DFT results

formula & space group & case & functional & remark & result \\
\hline
monoclinic Ga₂O₃ & - & Hf–Zr defect pair (Hf(Ga)–Zr(Ga)) & r²SCAN & - & pairing energy for (Hf(Ga)-Zr(Ga)) (q = +2) from Hf(Ga) (q = +1) + Zr(Ga) (q = +1) (positive = bound) -0.26 eV \\
monoclinic HfO₂ & P2₁/c & S–vacancy defect pair (S(O)–Vac(O)) & HSE06 & S_O–v_O(+8) is lower with its parts further apart; S_O–v_O(+8) has rearranged away from the named sites; S_O–v_O(+8) may not be converged; the host may rearrange around S_O–v_O(+8); the host may rearrange around S_O(+6); S_O(+6) may not be converged; a level of S_O–v_O may be missing & pairing energy for (S(O)-Vac(O)) (q = +8) from S(O) (q = +6) + Vac(O) (q = +2) (positive = bound) -1.86 eV \\
alpha-quartz O₂Si & P3₂21 & oxygen divacancy (Vac(O)–Vac(O)) & HSE06 & - & pairing energy for EF = Ev + Eg/2 (positive = bound) 0.18 eV; pairing energy for n-type limit, EF = Ec (positive = bound) 0.56 eV; pairing energy for neutral pair from neutral constituents (positive = bound) 0.18 eV \\
m-O₂Zr & - & Si–F defect pair (Si(Zr)–Fᵢ) & PBE0 & Si_Zr–F_i(+1) can rearrange into a lower defect; Si_Zr–F_i can rearrange into a lower defect; the host may rearrange around Si_Zr–F_i(+1); the host may rearrange around F_i(0); F_i can rearrange into a lower defect & pairing energy for (Si(Zr)-Fᵢ) (q = +1) from Si(Zr) (q = +1) + Fᵢ (q = 0) (positive = bound) 0.49 eV \\